formula, space group, case, theory, remark, result
WVSe4, P-6m2, "Sc(W), 1 in 4", PBE+D3(BJ), -, density of states N(E) averaged over approximately E_F ± 0.4 eV 0.505 states/eV per atom; spin polarization near the Fermi level -11.56 %; net spin magnetic moment per cell 3.639 μ_B; maximum local spin moment 0.894 μ_B
MnP-type NiGe, -, "(010)-oriented surface, 5.2 Å film", DFT-PBE, -, density of states N(E) averaged over approximately E_F ± 0.4 eV 0.576 states/eV per atom
TaWC, P3m1, -, DFT-PBE, -, density of states N(E) averaged over approximately E_F ± 0.4 eV 0.350 states/eV per atom
BaSrHgBi2, Ima2, -, DFT-PBEsol, -, density of states N(E) averaged over approximately E_F ± 0.4 eV 0.251 states/eV per atom; ΔH_mix relative to Ba2HgBi2 (Ibam) and Sr2HgBi2 (Ibam) 7.380 meV atom⁻¹
Sn5C3, P-43m, -, optB88-vdW, -, density of states N(E) averaged over approximately E_F ± 0.4 eV 0.187 states/eV per atom
NaAlSi, Cmme, "Sn substituting for Si, under -1% of biaxial strain in the (110) plane, 1 in 8", rSCAN, -, density of states N(E) averaged over approximately E_F ± 0.4 eV 0.118 states/eV per atom
ordered Sn0.5Ge0.5, Imm2, "In(Sn) (site 1 of 5), 20% In", SCAN, doubtful, density of states N(E) averaged over approximately E_F ± 0.4 eV 0.199 states/eV per atom
In2PSb, R3m, -, RPBE, -, density of states N(E) averaged over approximately E_F ± 0.4 eV 0.046 states/eV per atom